Calculated properties

Formula	Space group	System	Functional	Remark	Result
wurtzite AlN	-	substitutional Re on the Al site (Re_{Al}), charge +4, atom: N with 1 Re at 1.83 Å and 3 Al at 2.07 to 2.08 Å, 1.8 Å from the defect	r2SCAN ΔSCF	such values missed their lab check	N 1s BE shift vs. pristine crystal 3.90 eV; N 1s initial-state CLS vs. defect-free bulk 4.73 eV; core-hole screening component of the nitrogen 1s XPS chemical shift vs. the defect-free crystal -0.83 eV
oxygen-vacancy–hydrogen complex near the interface of Al2O3-capped GaN(0001)	-	4.8 Å into the amorphous Al2O3 from interface 1, the Ga face, (0001), of GaN against Al2O3	HISS	one site in one model; the passivant doesn't stay bonded at the defect; includes a wider rearrangement of the stack; the same calculation in HSE06 missed its lab check	Et − Ev (+3/+1), GaN 2.63 eV
hydroxylated monoclinic ZrO2(-111), with 4.5 bridging OH per nm²	-	F atom (bonded to Xe) of intact adsorbed XeF2, coverage 0.75 per nm²	HSE06 ΔSCF on r2SCAN+rVV10 geometries	not checked against measurements; at best metastable, as a reacted form is lower; less sure, as electrons probably drifted into a level that the hole pulls down	F 1s XPS chemical shift referenced to the F atom bonded to Xe in the free XeF2 molecule -1.21 eV
clean Mo(100) surface after addition of 15.2 N/nm²	-	recoil ejection of N from the surface, kick along the outward normal to the N atom, which has 3 N-Mo bonds to the surface and is outermost, 0.79 nm² cell at 0 K, one trajectory after a recoil of 8.299 eV	r2SCAN molecular dynamics	-	kinetic energy of N along the surface normal at t = 5.23 fs 6.44 eV; kinetic energy of N along the surface normal at t = 11.76 fs 3.17 eV; kinetic energy of N along the surface normal at t = 21.47 fs 1.40 eV; kinetic energy of N along the surface normal at t = 32.94 fs 0.78 eV; kinetic energy of N along the surface normal at t = 52.46 fs 0.45 eV
the reaction Co(iPr-amd)2(g) + 2 SiH4(g) → CoSi2(s) + 4 CH3CCH(g) + 2 CH3CN(g) + 10 H2(g) + N2(g)	-	iPr-amd: N,N'-diisopropylacetamidinate	ωB97M-V with measured sublimation enthalpies and rev-vdW-DF2's formation energy of the solid	this method missed its lab check	ΔH_rxn(298 K) 9.37 eV
tetragonal BaTiO3	P4mm	substitutional vanadium on the Ti site, with the pure elements as reservoirs	HSE06	the perfect host is probably unstable at 0 K; a hybrid suits this metal reservoir poorly; not checked against measurements	defect formation energy E^f for a mid-gap Fermi level 1.62 eV; lowest-formation-energy charge state at midgap 1 e; defect formation energy at the valence band maximum (q = +1) -0.06 eV; defect formation energy at the valence band maximum (q = 0) 1.93 eV; defect formation energy at the valence band maximum (q = -1) 4.29 eV; defect formation energy at the valence band maximum (q = -2) 7.26 eV
wurtzite GaN	-	vacancy-In pair (Va_{N}–In_{Ga}), in its lowest form at each charge	HSE06	not checked against measurements	ε(+2/+1) − E_VBM at ΔV/V = +1.5% (hydrostatic) 0.113 eV; Fermi level above EV at which the stable charge state changes between +2 and +1, with +2% biaxial strain in the (001) plane 0.173 eV; CTL (+2/+1) from the valence band edge at +1% strain, [100] uniaxial loading, most favourable orientation 0.025 eV
In-Ga-O in the amorphous phase (In:Ga at. ratio 1:5)	-	O atom (bonded to 3 Ga; 3.26 Å from the defect) at an O vacancy holding one H (charge +1; as H on metal; the missing O was bonded to 1 In and 2 Ga; nearest metals Ga at 2.0 Å, In at 2.1 Å, Ga at 3.0 Å, Ga at 3.1 Å and Ga at 3.6 Å)	LAK on r2SCAN geometries	such values missed their lab check; a learned potential made the glass	electric quadrupole coupling constant C_Q of the O-17 nucleus 5.13 MHz
HfO2 (amorphous, 6.7 surface F per nm²)	-	Zr atom (bonded to 4 Cl, and to 2 F of the surface) of intact adsorbed ZrCl4, coverage 0.84 per nm²	PBEsol ΔSCF on r2SCAN+rVV10 geometries	not checked against measurements; one small patch, and a learned potential made the glass; the surface is metastable, as it has a lower form; a bond of the surface opens; less sure for a transition metal in a compound	ΔEB(Zr 3d5/2) relative to Zr bound to 4 Cl in ZrCl4(g) -0.57 eV
amorphous In-Ga-Zn oxide (In:Ga:Zn = 1:1:2)	-	O atom (of a hydroxyl; neighbours Zn at 1.98 Å (which has 5 O), Zn at 2.05 Å (4 O), In at 2.33 Å (6 O); H at 1.002 Å; 1.0 Å from the defect) at interstitial H (charge +1; as a hydroxyl; nearest metals Zn at 2.2 Å, Zn at 2.4 Å, Zn at 2.5 Å, Ga at 2.5 Å and In at 2.7 Å), 1 eV broadening, energy scale calibrated to ZnO's measured peak	r2SCAN with half a core hole	not checked against measurements; a learned potential made the glass	O K-edge absorption intensity at the top of peak 1 of 2 (as a cross section) 1.00 Mb; O K-edge XAS peak cross-section (peak 2 of 2) 1.24 Mb
adsorbed Ru(CO)4 on the aluminum-terminated (100) surface of RuAl already bearing 5.6 CH3 per square nanometer	-	1.07 nm² cell	rev-vdW-DF2	the layer rearranges into a higher form than its reference, and a lower one may exist	shortest interfacial Ru–Al bond, adsorbate Ru to surface Al 2.59 Å; minimum Ru-Ru bond length between adsorbate and surface 3.13 Å; shortest interfacial C–Ru bond, adsorbate C to surface Ru 2.03 Å; shortest interfacial C–Al bond, adsorbate C to surface Al 2.13 Å; shortest interfacial O–Al bond, adsorbate O to surface Al 1.89 Å; longest ruthenium-carbon bond length in the adsorbate 2.26 Å
Cl dopant at the O site of amorphous In-Ga-O with cation ratio In:Ga = 3:1	-	at an O site originally bonded to Ga at 1.89 Å, Ga at 1.98 Å, In at 2.15 Å, In at 2.45 Å, Fermi level at the conduction band minimum, against ½Cl2 and ½O2	DD-PBE0	a learned potential made the glass; not checked against measurements; one site in one model; includes a lasting rearrangement of the glass	charged-state formation energy (q = +1) 2.17 eV